Calculations on the Mn-decorated Σ3(111)/[1-10] coherent twin GB in fcc-Ir (substituting for Ir, 1.3 solute atoms per nm²) with r2SCAN + Landauer transport (remark: this method missed its lab check on pure metals' clean boundaries; what a magnetic solute adds depends strongly on the functional; may not be converged) yield a spin-resolved specific resistance (spin up) of 0.328 fΩ m² and a RA of the spin-down channel alone of 0.394 fΩ m².